Calculated properties

orthorhombic Hf0.5Zr0.5O2(100)/amorphous SiO2 stack, O atom (bonded to 2 Zr at 2.06 to 2.22 Å and 2 Hf at 2.11 to 2.38 Å; 2.7 Å from the defect's centre; 2.9 Å into the orthorhombic Hf0.5Zr0.5O2 from the interface) at an O vacancy (charge +2; 4.5 Å into the orthorhombic Hf0.5Zr0.5O2 from the interface) in a stack by r2SCAN ΔSCF on HSE06 geometries (remark: atoms' shifts narrowly missed their lab check; one small model of the interface; the alloy is an ordered stand-in) -> O 1s core-level shift (CLS) referenced to the same atom in the defect-free cell 0.56 eV
amorphous Ga-Zn-O with Ga:Zn = 1:5, O atom (of a hydroxyl; neighbours Zn at 1.95 Å (which has 4 O), Zn at 2.03 Å (4 O); H at 0.967 Å; 0.97 Å from the defect) at interstitial H (charge -1; as a hydroxyl; nearest metals Zn at 2.5 Å, Zn at 2.5 Å, Zn at 3.3 Å, Zn at 3.4 Å and Zn at 3.6 Å) by r2SCAN ΔSCF (remark: a learned potential made the glass; it may ionize in a larger cell; metals trap two of the electrons, and in HSE06 such forms are almost never as stable as charge +1; without the cell's charged background, about 0.2 eV higher per unit of positive charge) -> O 1s core-level binding energy shift relative to the O average in the defect-free film 0.66 eV
Al2O3 on As-terminated In0.5Ga0.5As(001), O atom (bonded to 3 Al at 1.76 to 1.87 Å; 3.2 Å from the defect's centre; 5.0 Å into the amorphous Al2O3 from the interface) at an O vacancy (charge 0; 2.8 Å into the amorphous Al2O3 from the interface) in a stack by HSE06 ΔSCF (remark: atoms' shifts narrowly missed their lab check; one small model of the interface; the alloy is an ordered stand-in; not converged with the cell's size) -> O 1s chemical shift from the average binding energy in the bulk-like region of the amorphous Al2O3 in the absence of the defect -0.46 eV
amorphous oxide with a metal composition of In:Ga:Zn = 1:1:2, O atom (neighbours Zn at 1.96 Å (which has 4 O), Zn at 1.99 Å (3 O), Zn at 2.05 Å (4 O), In at 2.08 Å (6 O); 2.52 Å from the defect) at an O vacancy with one H 2.1 Å away (charge -1; as H on metal; the missing O was bonded to 2 Ga and 1 Zn; the metals nearest to the vacant site are Ga at 1.4 Å, Ga at 1.4 Å, Zn at 2.1 Å, In at 3.1 Å and Zn at 3.1 Å) by HSE06 ΔSCF on r2SCAN geometries (remark: not checked against measurements; a learned potential made the glass; metals trap two of the electrons, and in HSE06 such forms are almost never as stable as charge +1; without the cell's charged background, about 0.2 eV higher per unit of positive charge) -> O 1s core-level binding energy shift relative to the O average in the defect-free film -1.03 eV
baddeleyite-type hafnium(IV) oxide, Ta at the Hf position adjacent to La at the Hf position, charge 0, atom: O with 1 Ta at 1.96 Å and 2 Hf at 2.13 to 2.18 Å, 2.0 Å from the defect by HSE06 ΔSCF on r2SCAN geometries (remark: such values missed their lab check) -> O 1s BE shift referenced to the same crystallographic site in the pristine host 0.42 eV, O 1s core-level shift with respect to the site-averaged pristine bulk value 0.16 eV
HfZrO4 (Pc), La on Hf's site next to N on O's site, polar orthorhombic phase, Hf and Zr in alternate (001) planes, charge +2, on the O site with 2 Hf at 2.12 to 2.24 Å and 2 Zr at 2.15 to 2.26 Å, atom: O with 1 Hf at 2.08 Å, 2 Zr at 2.12 to 2.22 Å, 1 La at 2.48 Å and 1 N at 2.66 Å, 2.5 Å from the defect by HSE06 ΔSCF on r2SCAN geometries (remark: such values missed their lab check) -> O 1s BE shift referenced to the same crystallographic site in the pristine host 0.33 eV, O 1s core-level shift with respect to the site-averaged pristine bulk value 0.57 eV
α-cristobalite SiO2(101) with 2.4 OSiMe3 and 2.4 OH per nm², O atom (in a molecule with no bond to the surface; bonded to C; accepting an H bond from O) of intact adsorbed CF3COOH, coverage 0.61 per nm² by r2SCAN ΔSCF on r2SCAN+rVV10 geometries (remark: not checked against measurements; one of several forms of this termination; at best metastable, as a reacted form is lower) -> O 1s binding energy shift relative to O bonded to C in gas-phase CF3COOH -1.49 eV, O 1s BE shift, initial-state part (reference: O bonded to C in gas-phase CF3COOH) -0.33 eV, electronic relaxation part of the oxygen 1s XPS shift, referenced to O attached to C in CF3COOH vapour -1.16 eV
amorphous Ga-Zn oxide (Ga:Zn = 1:1), O atom (neighbours Ga at 1.89 Å (which has 4 O), Ga at 1.90 Å (4 O), Ga at 1.99 Å (4 O), Zn at 2.48 Å (4 O); 2.62 Å from the defect) at an O vacancy (charge +2; the missing O was bonded to 1 Ga and 3 Zn; nearest metals Ga at 2.2 Å, Zn at 2.7 Å, Zn at 2.8 Å, Zn at 2.8 Å and Zn at 3.1 Å) by HSE06 ΔSCF on r2SCAN geometries (remark: not checked against measurements; a learned potential made the glass; includes a lasting rearrangement of the glass; without the cell's charged background, about 0.2 eV higher per unit of positive charge) -> O 1s core-level binding energy shift relative to the O average in the defect-free film 1.31 eV
amorphous In-Ga oxide (In:Ga = 1:1), O atom (neighbours Ga at 1.87 Å (which has 5 O), Ga at 2.11 Å (3 O), In at 2.23 Å (6 O), In at 2.30 Å (5 O); 2.84 Å from the defect) at an O vacancy holding one H (charge -1; as H on metal; the missing O was bonded to 3 In and 1 Ga; nearest metals Ga at 1.9 Å, In at 2.4 Å, In at 2.6 Å, In at 2.7 Å and In at 3.1 Å) by r2SCAN ΔSCF (remark: not checked against measurements; a learned potential made the glass; it may ionize in a larger cell; metals trap two of the electrons, and in HSE06 such forms are almost never as stable as charge +1; includes a lasting rearrangement of the glass; without the cell's charged background, about 0.2 eV higher per unit of positive charge) -> O 1s core-level binding energy shift relative to the O average in the defect-free film 0.32 eV
amorphous oxide with a metal composition of In:Ga:Zn = 2:1:2, O atom (neighbours Ga at 1.87 Å (which has 5 O), Zn at 1.88 Å (4 O), Zn at 1.90 Å (5 O); 3.7 Å from the defect) at an O vacancy holding one H (charge +1; as H on metal; the missing O was bonded to 1 In and 3 Zn; nearest metals Zn at 1.9 Å, Zn at 2.3 Å, Zn at 2.5 Å, In at 2.8 Å and Zn at 3.8 Å) by LAK ΔSCF on r2SCAN geometries (remark: not checked against measurements; a learned potential made the glass; without the cell's charged background, about 0.2 eV higher per unit of positive charge) -> O 1s core-level binding energy shift relative to the O average in the defect-free film -0.46 eV
cubic Sc2O3 (Ia-3), Zr on Sc's site next to Zr on Sc's site, charge 0, on the Sc site with 6 O at 2.08 to 2.16 Å, atom: O with 2 Sc at 2.05 to 2.16 Å and 2 Zr at 2.09 to 2.11 Å, 2.1 Å from the defect by PBEsol ΔSCF on r2SCAN geometries (remark: such values missed their lab check) -> O 1s binding energy shift with respect to the pristine bulk 0.47 eV
amorphous InGaZnO4 with 6.9 OH per nm², O atom (in C2H6AlO; bonded to H and Al; accepting an H bond from O) of the adsorbed product of the step O-AlEt2* + H2O → O-AlEt(OH)* + C2H6 (earlier: AlEt3 monomer binds at O-H and loses Et as C2H6), coverage 0.86 per nm² by HSE06 ΔSCF on r2SCAN+rVV10 geometries (remark: not checked against measurements; one small patch, and a learned potential made the glass; the surface is metastable, as it has a lower form; the product may have lower forms) -> O 1s CLS relative to O coordinated to 2 H in an isolated H2O molecule -4.27 eV